[detailed balance with unit sticking on r²SCAN+rVV10//rev-vdW-DF2] 1,3-cyclohexadiene molecule adsorbed on the (111) surface of nickel, chd: 1,3-cyclohexadiene (remark: the same calculation in rev-vdW-DF2 missed its lab check on binding energies): lg(k_des/s⁻¹) at T = 200 °C = -3.0, lg(k_des/s⁻¹) at T = 300 °C = 0.6, lg(k_des/s⁻¹) at T = 400 °C = 3.1
[detailed balance with unit sticking on optB88-vdW//rev-vdW-DF2] MoO2I2 adsorbed on the Mo(111) surface (remark: the same calculation in rev-vdW-DF2 missed its lab check on binding energies; a bond is so stretched that an adsorbate may be little more than its pieces; some starts fell apart, so it may be short-lived): lg(k_des/s⁻¹) at T = 200 °C = -57.2, lg(k_des/s⁻¹) at T = 300 °C = -44.1, lg(k_des/s⁻¹) at T = 400 °C = -34.8
[detailed balance with unit sticking on r²SCAN+rVV10//rev-vdW-DF2] NH3 on Si-terminated tetragonal MoSi2(112) (remark: the same calculation in rev-vdW-DF2 missed its lab check on binding energies): lg(k_des/s⁻¹) at T = 200 °C = 4.9, lg(k_des/s⁻¹) at T = 300 °C = 6.7, lg(k_des/s⁻¹) at T = 400 °C = 8.0
[detailed balance with unit sticking on optB88-vdW//rev-vdW-DF2] AlH3 adsorbed on the Rh(111) surface (remark: the same calculation in rev-vdW-DF2 missed its lab check on binding energies): lg(k_des/s⁻¹) at T = 200 °C = -21.5, lg(k_des/s⁻¹) at T = 300 °C = -15.0, lg(k_des/s⁻¹) at T = 400 °C = -10.5
[detailed balance with unit sticking on optB88-vdW//rev-vdW-DF2] CH3CCH adspecies on the Si termination of CoSi2(111) (remark: the same calculation in rev-vdW-DF2 missed its lab check on binding energies): lg(k_des/s⁻¹) at T = 200 °C = -5.6, lg(k_des/s⁻¹) at T = 300 °C = -1.5, lg(k_des/s⁻¹) at T = 400 °C = 1.4
[detailed balance with unit sticking on rev-vdW-DF2] C2H4 on Al/Ni-terminated NiAl(110) (remark: this method missed its lab check on binding energies): lg(k_des/s⁻¹) at T = 200 °C = 11.4, lg(k_des/s⁻¹) at T = 300 °C = 12.1, lg(k_des/s⁻¹) at T = 400 °C = 12.6
[detailed balance with unit sticking on r²SCAN+rVV10//rev-vdW-DF2] 1,3-cyclohexadiene molecule adsorbed on the (10-11) surface of ruthenium, chd: 1,3-cyclohexadiene (remark: the same calculation in rev-vdW-DF2 missed its lab check on binding energies; some starts fell apart, so it may be short-lived): lg(k_des/s⁻¹) at T = 200 °C = -15.7, lg(k_des/s⁻¹) at T = 300 °C = -9.7, lg(k_des/s⁻¹) at T = 400 °C = -5.5
[detailed balance with unit sticking on RPBE//rev-vdW-DF2] surface-bound AlH2Cl on aluminum-terminated θ-CuAl2(001) (remark: the same calculation in rev-vdW-DF2 missed its lab check on binding energies): lg(k_des/s⁻¹) at T = 200 °C = 3.8, lg(k_des/s⁻¹) at T = 300 °C = 6.1, lg(k_des/s⁻¹) at T = 400 °C = 7.6
[detailed balance with unit sticking on r²SCAN+rVV10//rev-vdW-DF2] Al(N(CH3)2)F2 fragment on the aluminum/Co-terminated CoAl(110) surface (remark: the same calculation in rev-vdW-DF2 missed its lab check on binding energies; the slab's lower magnetic state isn't used): lg(k_des/s⁻¹) at T = 200 °C = -6.8, lg(k_des/s⁻¹) at T = 300 °C = -2.4, lg(k_des/s⁻¹) at T = 400 °C = 0.6
[detailed balance with unit sticking on optB88-vdW//rev-vdW-DF2] N2H4 on Hf/N-terminated HfN(100) (remark: the same calculation in rev-vdW-DF2 missed its lab check on binding energies; the program warned about an electronic state): lg(k_des/s⁻¹) at T = 200 °C = 2.0, lg(k_des/s⁻¹) at T = 300 °C = 4.6, lg(k_des/s⁻¹) at T = 400 °C = 6.4
[detailed balance with unit sticking on optB88-vdW//rev-vdW-DF2] I2 adsorbed on Si-terminated MnP-type RhSi(011) (axes b < a < c) (remark: the same calculation in rev-vdW-DF2 missed its lab check on binding energies; some starts fell apart, so it may be short-lived): lg(k_des/s⁻¹) at T = 200 °C = 3.2, lg(k_des/s⁻¹) at T = 300 °C = 5.3, lg(k_des/s⁻¹) at T = 400 °C = 6.7
[detailed balance with unit sticking on rev-vdW-DF2] CHCF adsorbed on Ir(111) (remark: this method missed its lab check on binding energies): lg(k_des/s⁻¹) at T = 200 °C = -21.6, lg(k_des/s⁻¹) at T = 300 °C = -14.8, lg(k_des/s⁻¹) at T = 400 °C = -10.1
[detailed balance with unit sticking on optB88-vdW//rev-vdW-DF2] CH3C(CH2)CH3 adsorbed on Si-terminated tetragonal WSi2(112) (remark: the same calculation in rev-vdW-DF2 missed its lab check on binding energies): lg(k_des/s⁻¹) at T = 200 °C = 5.2, lg(k_des/s⁻¹) at T = 300 °C = 7.4, lg(k_des/s⁻¹) at T = 400 °C = 8.9
[detailed balance with unit sticking on rev-vdW-DF2] MeCpH adsorbed on Si-terminated PtSi(011) (axes b < a < c), MeCpH: 1-methylcyclopentadiene (remark: this method missed its lab check on binding energies): lg(k_des/s⁻¹) at T = 200 °C = -3.5, lg(k_des/s⁻¹) at T = 300 °C = 0.4, lg(k_des/s⁻¹) at T = 400 °C = 3.1
[detailed balance with unit sticking on RPBE//rev-vdW-DF2] AlFI2 adsorbed at the Al-terminated γ-TiAl(110) surface (remark: the same calculation in rev-vdW-DF2 missed its lab check on binding energies; some starts fell apart, so it may be short-lived): lg(k_des/s⁻¹) at T = 200 °C = 2.2, lg(k_des/s⁻¹) at T = 300 °C = 4.9, lg(k_des/s⁻¹) at T = 400 °C = 6.7
[detailed balance with unit sticking on rev-vdW-DF2] AlH2(acac) adsorbed on Al/Ir-terminated IrAl(110), acac: acetylacetonate (remark: this method missed its lab check on binding energies; a bond is so stretched that an adsorbate may be little more than its pieces): lg(k_des/s⁻¹) at T = 200 °C = -20.6, lg(k_des/s⁻¹) at T = 300 °C = -13.9, lg(k_des/s⁻¹) at T = 400 °C = -9.3